Relaxed structures from a DFT study of the step SiMe3* → SiMe2* + Me* (earlier: SiMe3(NMe2) dissociates at its bond to NMe2) on bare Ru(0001)

They can include metastable forms, forms that only their symmetry keeps from distorting, and reference structures, such as a clean host or a free molecule. Many lattices were held, and may come from another functional. Learned potentials proposed many of the starting structures, and made any amorphous part.

A slab (5 C, 15 H, 1 N, 64 Ru and 1 Si atoms), relaxed in r2SCAN+rVV10 with the first 32 atoms held:
86
Lattice="10.788 0 0 -5.394 9.3427 0 0 0 21" pbc="T T F"
Ru 0 1.557 4.75
Ru 2.697 1.557 4.75
Ru 5.394 1.557 4.75
Ru 8.091 1.557 4.75
Ru -1.348 3.893 4.75
Ru 1.349 3.893 4.75
Ru 4.046 3.893 4.75
Ru 6.743 3.893 4.75
Ru -2.697 6.229 4.75
Ru 0 6.229 4.75
Ru 2.697 6.229 4.75
Ru 5.394 6.229 4.75
Ru -4.045 8.564 4.75
Ru -1.348 8.564 4.75
Ru 1.349 8.564 4.75
Ru 4.046 8.564 4.75
Ru 1.349 0.779 6.876
Ru 4.045 0.779 6.876
Ru 6.743 0.779 6.876
Ru 9.44 0.779 6.876
Ru 0 3.114 6.876
Ru 2.697 3.114 6.876
Ru 5.394 3.114 6.876
Ru 8.091 3.114 6.876
Ru -1.348 5.45 6.876
Ru 1.349 5.45 6.876
Ru 4.046 5.45 6.876
Ru 6.743 5.45 6.876
Ru -2.697 7.786 6.876
Ru 0 7.786 6.876
Ru 2.697 7.786 6.876
Ru 5.394 7.786 6.876
Ru 0.002 1.55 9.005
Ru 5.408 1.55 9.004
Ru 8.1 1.549 9.004
Ru 2.706 1.551 9
Ru -1.341 3.872 8.984
Ru 1.344 3.896 8.987
Ru 4.055 3.889 9
Ru 6.756 3.885 9.002
Ru -2.702 6.231 8.999
Ru 0.022 6.233 8.984
Ru 2.704 6.231 9.006
Ru 5.397 6.218 8.98
Ru -4.034 8.567 8.981
Ru -1.335 8.556 9.003
Ru 1.36 8.561 9.004
Ru 4.055 8.558 9.035
Ru 1.381 0.759 11.032
Ru 4.058 0.755 11.047
Ru 6.707 0.8 11.046
Ru 2.731 3.094 11.027
Ru 5.421 3.115 11.046
Ru 8.056 3.123 11.035
Ru 4.08 5.433 11.032
Ru -1.38 5.468 11.018
Ru 6.725 5.454 11.041
Ru -2.709 7.799 11.042
Ru -0.026 7.811 11.035
Ru 9.445 0.804 11.134
Ru 0.043 3.168 11.089
Ru 1.323 5.386 11.089
Ru 2.678 7.769 11.135
Ru 5.433 7.762 11.082
N 0.664 4.288 12.818
H 9.363 1.789 12.933
H 1.781 7.345 12.93
H 2.515 3.222 13.138
H -1.185 5.357 13.128
Si 4.302 8.414 13.142
C 9.535 0.928 13.64
C 2.611 7.63 13.638
C 1.681 3.701 13.689
C -0.355 4.875 13.686
H -0.319 1.192 14.144
H 2.847 6.692 14.148
H 8.69 1.005 14.331
H 1.246 2.919 14.329
H -0.819 4.106 14.321
H 2.138 4.468 14.331
H 0.079 5.658 14.325
H 2.119 8.327 14.324
H 5.546 6.67 14.425
H -4.353 8.199 14.424
C 5.439 7.755 14.505
H 5.017 8.001 15.489

A slab (5 C, 15 H, 1 N, 64 Ru and 1 Si atoms), relaxed in rev-vdW-DF2 with the first 32 atoms held:
86
Lattice="10.788 0 0 -5.394 9.3427 0 0 0 21" pbc="T T F"
Ru 0 1.557 4.75
Ru 2.697 1.557 4.75
Ru 5.394 1.557 4.75
Ru 8.091 1.557 4.75
Ru -1.348 3.893 4.75
Ru 1.349 3.893 4.75
Ru 4.046 3.893 4.75
Ru 6.743 3.893 4.75
Ru -2.697 6.229 4.75
Ru 0 6.229 4.75
Ru 2.697 6.229 4.75
Ru 5.394 6.229 4.75
Ru -4.045 8.564 4.75
Ru -1.348 8.564 4.75
Ru 1.349 8.564 4.75
Ru 4.046 8.564 4.75
Ru 1.349 0.779 6.876
Ru 4.045 0.779 6.876
Ru 6.743 0.779 6.876
Ru 9.44 0.779 6.876
Ru 0 3.114 6.876
Ru 2.697 3.114 6.876
Ru 5.394 3.114 6.876
Ru 8.091 3.114 6.876
Ru -1.348 5.45 6.876
Ru 1.349 5.45 6.876
Ru 4.046 5.45 6.876
Ru 6.743 5.45 6.876
Ru -2.697 7.786 6.876
Ru 0 7.786 6.876
Ru 2.697 7.786 6.876
Ru 5.394 7.786 6.876
Ru 5.407 1.55 9.009
Ru 8.098 1.55 9.01
Ru 0.001 1.552 9.012
Ru 2.701 1.551 9.005
Ru -1.343 3.874 8.991
Ru 1.343 3.896 8.993
Ru 4.052 3.892 9.005
Ru 6.755 3.885 9.008
Ru -2.703 6.231 9.004
Ru 0.019 6.233 8.991
Ru 2.703 6.23 9.012
Ru 5.395 6.217 8.985
Ru -4.036 8.569 8.986
Ru -1.337 8.556 9.008
Ru 1.357 8.562 9.01
Ru 4.052 8.56 9.041
Ru 1.378 0.762 11.05
Ru 2.735 3.092 11.042
Ru 4.075 5.433 11.05
Ru -1.385 5.471 11.033
Ru 4.056 0.76 11.062
Ru 6.709 0.798 11.063
Ru 9.444 0.802 11.148
Ru 5.415 3.114 11.061
Ru 8.06 3.125 11.052
Ru 0.039 3.166 11.109
Ru 1.324 5.39 11.109
Ru 6.727 5.453 11.056
Ru -2.708 7.797 11.056
Ru -0.026 7.807 11.052
Ru 2.678 7.77 11.148
Ru 5.43 7.764 11.093
N 0.663 4.288 12.842
H 9.361 1.793 12.958
H 1.775 7.346 12.957
H -1.197 5.362 13.141
H 2.521 3.216 13.163
Si 4.313 8.407 13.173
C 9.542 0.929 13.673
C 1.682 3.7 13.719
C -0.362 4.88 13.708
C 2.613 7.622 13.672
H -0.304 1.198 14.178
H 2.848 6.672 14.179
H 8.69 1.001 14.371
H 1.239 2.915 14.365
H -0.829 4.107 14.35
H 2.14 4.476 14.365
H 0.074 5.672 14.35
H 5.574 6.645 14.442
H -4.32 8.188 14.443
H 2.125 8.325 14.368
C 5.467 7.737 14.531
H 5.047 7.98 15.525

A slab (5 C, 15 H, 1 N, 64 Ru and 1 Si atoms), relaxed in PBEsol with the first 32 atoms held:
86
Lattice="10.788 0 0 -5.394 9.3427 0 0 0 21" pbc="T T F"
Ru 0 1.557 4.75
Ru 2.697 1.557 4.75
Ru 5.394 1.557 4.75
Ru 8.091 1.557 4.75
Ru -1.348 3.893 4.75
Ru 1.349 3.893 4.75
Ru 4.046 3.893 4.75
Ru 6.743 3.893 4.75
Ru -2.697 6.229 4.75
Ru 0 6.229 4.75
Ru 2.697 6.229 4.75
Ru 5.394 6.229 4.75
Ru -4.045 8.564 4.75
Ru -1.348 8.564 4.75
Ru 1.349 8.564 4.75
Ru 4.046 8.564 4.75
Ru 1.349 0.779 6.876
Ru 4.045 0.779 6.876
Ru 6.743 0.779 6.876
Ru 9.44 0.779 6.876
Ru 0 3.114 6.876
Ru 2.697 3.114 6.876
Ru 5.394 3.114 6.876
Ru 8.091 3.114 6.876
Ru -1.348 5.45 6.876
Ru 1.349 5.45 6.876
Ru 4.046 5.45 6.876
Ru 6.743 5.45 6.876
Ru -2.697 7.786 6.876
Ru 0 7.786 6.876
Ru 2.697 7.786 6.876
Ru 5.394 7.786 6.876
Ru 0.003 1.55 8.988
Ru 5.407 1.55 8.983
Ru 8.099 1.549 8.985
Ru 2.703 1.551 8.981
Ru -1.344 3.873 8.967
Ru 1.345 3.895 8.965
Ru 4.054 3.89 8.982
Ru 6.756 3.886 8.982
Ru -2.701 6.23 8.981
Ru 0.02 6.234 8.967
Ru 2.705 6.229 8.988
Ru 5.396 6.217 8.963
Ru -4.035 8.568 8.963
Ru -1.336 8.555 8.982
Ru 1.359 8.561 8.986
Ru 4.053 8.559 9.011
Ru 1.382 0.756 11.001
Ru 4.056 0.758 11.008
Ru 6.704 0.801 11.01
Ru 2.731 3.095 10.999
Ru 5.419 3.114 11.009
Ru 8.053 3.125 11.003
Ru 0.041 3.172 11.049
Ru 1.32 5.385 11.049
Ru 4.081 5.43 11.001
Ru -1.38 5.469 10.993
Ru 6.726 5.452 11.006
Ru -2.708 7.799 11.006
Ru -0.03 7.812 11.002
Ru 5.443 7.757 11.039
Ru 9.446 0.805 11.103
Ru 2.677 7.765 11.102
H 9.359 1.847 12.788
N 0.659 4.291 12.753
H 1.73 7.321 12.787
H -1.208 5.369 13.038
H 2.521 3.217 13.061
Si 4.279 8.428 13.065
C 9.489 0.957 13.513
C 2.565 7.655 13.512
C 1.674 3.706 13.618
C -0.362 4.882 13.606
H -0.379 1.226 14.058
H 2.791 6.724 14.06
H 8.603 1.051 14.162
H -0.839 4.113 14.248
H 0.066 5.681 14.246
H 2.041 8.377 14.16
H 1.238 2.916 14.265
H 2.141 4.48 14.263
H 5.489 6.698 14.403
H -4.406 8.241 14.403
C 5.378 7.793 14.474
H 4.928 8.053 15.451

A slab (5 C, 15 H, 1 N, 64 Ru and 1 Si atoms), relaxed in r2SCAN+rVV10 with the first 32 atoms held:
86
Lattice="10.788 0 0 -5.394 9.3427 0 0 0 21" pbc="T T F"
Ru 0 1.557 4.75
Ru 2.697 1.557 4.75
Ru 5.394 1.557 4.75
Ru 8.091 1.557 4.75
Ru -1.348 3.893 4.75
Ru 1.348 3.893 4.75
Ru 4.045 3.893 4.75
Ru 6.743 3.893 4.75
Ru -2.697 6.228 4.75
Ru 0 6.228 4.75
Ru 2.697 6.228 4.75
Ru 5.394 6.228 4.75
Ru -4.045 8.564 4.75
Ru -1.348 8.564 4.75
Ru 1.348 8.564 4.75
Ru 4.045 8.564 4.75
Ru 1.348 0.779 6.876
Ru 4.045 0.779 6.876
Ru 6.743 0.779 6.876
Ru 9.44 0.779 6.876
Ru 0 3.114 6.876
Ru 2.697 3.114 6.876
Ru 5.394 3.114 6.876
Ru 8.091 3.114 6.876
Ru -1.348 5.45 6.876
Ru 1.348 5.45 6.876
Ru 4.045 5.45 6.876
Ru 6.743 5.45 6.876
Ru -2.697 7.786 6.876
Ru 0 7.786 6.876
Ru 2.697 7.786 6.876
Ru 5.394 7.786 6.876
Ru 2.701 1.548 9.004
Ru 8.105 1.54 9.016
Ru -0.001 1.56 8.981
Ru 5.405 1.557 8.975
Ru -1.334 3.871 9.012
Ru 1.346 3.896 8.988
Ru 4.056 3.887 8.998
Ru 6.742 3.89 9.006
Ru -2.703 6.234 9
Ru 0.021 6.229 8.999
Ru 2.701 6.224 8.998
Ru 5.412 6.217 9.004
Ru -4.031 8.574 8.994
Ru -1.34 8.559 9.001
Ru 1.353 8.558 8.98
Ru 4.047 8.571 8.999
Ru 1.339 0.764 11.039
Ru 4.069 0.764 11.046
Ru 2.728 3.077 11.026
Ru 5.39 3.11 11.034
Ru -1.369 5.495 11.016
Ru 6.753 5.457 11.036
Ru -2.691 7.805 11.045
Ru -0.008 7.809 11.042
Ru 6.678 0.749 11.086
Ru 9.488 0.803 11.11
Ru 8.073 3.135 11.11
Ru 0.05 3.161 11.131
Ru 1.327 5.399 11.086
Ru 4.08 5.477 11.059
Ru 2.715 7.759 11.071
Ru 5.376 7.777 11.074
N 0.744 4.329 12.827
C 4.067 6.962 12.767
Si 8.033 1.251 12.978
H 2.566 3.187 13.103
H 7.959 3.964 13.065
H -1.053 5.441 13.203
H 4.099 5.931 13.194
H 3.139 7.434 13.164
H 4.922 7.515 13.219
C 7.882 3.036 13.681
C 1.773 3.721 13.669
C -0.16 5.049 13.723
H 6.898 3.097 14.156
H 0.348 5.916 14.168
H 1.33 2.967 14.336
H 2.287 4.482 14.273
H 8.669 3.13 14.436
H -0.515 4.395 14.531
H 2.245 8.631 14.517
C 8.013 0.307 14.62
H 9.021 0.267 15.048
H 7.365 0.836 15.327

A slab (5 C, 15 H, 1 N, 64 Ru and 1 Si atoms), relaxed in rev-vdW-DF2 with the first 32 atoms held:
86
Lattice="10.788 0 0 -5.394 9.3427 0 0 0 21" pbc="T T F"
Ru 0 1.557 4.75
Ru 2.697 1.557 4.75
Ru 5.394 1.557 4.75
Ru 8.091 1.557 4.75
Ru -1.348 3.893 4.75
Ru 1.348 3.893 4.75
Ru 4.045 3.893 4.75
Ru 6.743 3.893 4.75
Ru -2.697 6.228 4.75
Ru 0 6.228 4.75
Ru 2.697 6.228 4.75
Ru 5.394 6.228 4.75
Ru -4.045 8.564 4.75
Ru -1.348 8.564 4.75
Ru 1.348 8.564 4.75
Ru 4.045 8.564 4.75
Ru 1.348 0.779 6.876
Ru 4.045 0.779 6.876
Ru 6.743 0.779 6.876
Ru 9.44 0.779 6.876
Ru 0 3.114 6.876
Ru 2.697 3.114 6.876
Ru 5.394 3.114 6.876
Ru 8.091 3.114 6.876
Ru -1.348 5.45 6.876
Ru 1.348 5.45 6.876
Ru 4.045 5.45 6.876
Ru 6.743 5.45 6.876
Ru -2.697 7.786 6.876
Ru 0 7.786 6.876
Ru 2.697 7.786 6.876
Ru 5.394 7.786 6.876
Ru 2.699 1.55 9.011
Ru 8.104 1.542 9.022
Ru -0.001 1.561 8.99
Ru 5.404 1.558 8.981
Ru -1.335 3.873 9.018
Ru 1.345 3.896 8.994
Ru 4.056 3.887 9.002
Ru 6.741 3.891 9.01
Ru -2.703 6.233 9.004
Ru 0.019 6.23 9.005
Ru 2.7 6.224 9.005
Ru 5.411 6.218 9.009
Ru -4.032 8.575 8.999
Ru -1.34 8.559 9.006
Ru 1.352 8.558 8.986
Ru 4.047 8.572 9.005
Ru 2.731 3.078 11.04
Ru 5.389 3.112 11.05
Ru -1.374 5.497 11.031
Ru 6.682 0.75 11.099
Ru 1.341 0.766 11.055
Ru 4.066 0.766 11.062
Ru 9.487 0.801 11.125
Ru 8.072 3.134 11.124
Ru 0.048 3.16 11.149
Ru 1.328 5.401 11.105
Ru 4.078 5.473 11.074
Ru 6.755 5.456 11.051
Ru -2.692 7.804 11.061
Ru -0.007 7.806 11.058
Ru 2.709 7.761 11.085
Ru 5.38 7.778 11.089
N 0.75 4.33 12.85
C 4.071 6.958 12.779
Si 8.031 1.245 13.008
H 2.579 3.174 13.115
H 7.937 3.974 13.076
H -1.05 5.457 13.222
H 4.106 5.918 13.211
H 3.135 7.431 13.182
H 4.933 7.515 13.236
C 7.864 3.042 13.704
C 1.784 3.716 13.69
C -0.156 5.052 13.751
H 6.869 3.099 14.176
H 0.36 5.919 14.208
H 2.307 4.482 14.298
H 1.336 2.958 14.364
H 8.654 3.149 14.467
H -0.52 4.388 14.559
H 2.255 8.61 14.558
C 8.009 0.3 14.664
H 9.022 0.278 15.104
H 7.34 0.826 15.367

A slab (5 C, 15 H, 1 N, 64 Ru and 1 Si atoms), relaxed in PBEsol with the first 32 atoms held:
86
Lattice="10.788 0 0 -5.394 9.3427 0 0 0 21" pbc="T T F"
Ru 0 1.557 4.75
Ru 2.697 1.557 4.75
Ru 5.394 1.557 4.75
Ru 8.091 1.557 4.75
Ru -1.348 3.893 4.75
Ru 1.348 3.893 4.75
Ru 4.045 3.893 4.75
Ru 6.743 3.893 4.75
Ru -2.697 6.228 4.75
Ru 0 6.228 4.75
Ru 2.697 6.228 4.75
Ru 5.394 6.228 4.75
Ru -4.045 8.564 4.75
Ru -1.348 8.564 4.75
Ru 1.348 8.564 4.75
Ru 4.045 8.564 4.75
Ru 1.348 0.779 6.876
Ru 4.045 0.779 6.876
Ru 6.743 0.779 6.876
Ru 9.44 0.779 6.876
Ru 0 3.114 6.876
Ru 2.697 3.114 6.876
Ru 5.394 3.114 6.876
Ru 8.091 3.114 6.876
Ru -1.348 5.45 6.876
Ru 1.348 5.45 6.876
Ru 4.045 5.45 6.876
Ru 6.743 5.45 6.876
Ru -2.697 7.786 6.876
Ru 0 7.786 6.876
Ru 2.697 7.786 6.876
Ru 5.394 7.786 6.876
Ru 2.702 1.549 8.985
Ru 8.104 1.541 8.996
Ru 0.001 1.56 8.964
Ru 5.405 1.559 8.958
Ru -1.336 3.872 8.993
Ru 1.347 3.895 8.965
Ru 4.056 3.887 8.979
Ru 6.741 3.89 8.988
Ru -2.701 6.232 8.981
Ru 0.018 6.23 8.983
Ru 2.7 6.224 8.979
Ru 5.412 6.216 8.983
Ru -4.031 8.574 8.973
Ru -1.34 8.558 8.982
Ru 1.352 8.558 8.961
Ru 4.046 8.571 8.977
Ru 6.679 0.743 11.048
Ru 1.342 0.765 11.004
Ru 4.069 0.766 11.01
Ru 2.727 3.077 10.999
Ru 5.385 3.106 11
Ru 1.324 5.394 11.047
Ru -1.371 5.498 10.99
Ru 4.08 5.48 11.027
Ru 6.755 5.461 11.003
Ru -2.69 7.803 11.009
Ru -0.012 7.808 11.008
Ru 2.716 7.762 11.039
Ru 5.373 7.776 11.039
Ru 9.494 0.797 11.064
Ru 8.067 3.13 11.084
Ru 0.053 3.161 11.085
C 4.058 6.981 12.666
N 0.755 4.312 12.76
Si 8.054 1.277 12.918
H 7.885 4.049 12.896
H 2.596 3.148 13
H -1.044 5.433 13.132
H 4.081 5.937 13.105
H 3.114 7.471 13.065
H 4.927 7.539 13.128
C 7.848 3.101 13.53
C 1.794 3.701 13.577
C -0.15 5.011 13.662
H 6.855 3.145 14.009
H 0.359 5.871 14.142
H 2.331 4.463 14.179
H 1.361 2.936 14.254
H 8.645 3.251 14.278
H -0.527 4.332 14.455
C 8.086 0.437 14.614
H 2.672 8.682 14.556
H 8.995 0.743 15.163
H 7.207 0.77 15.194
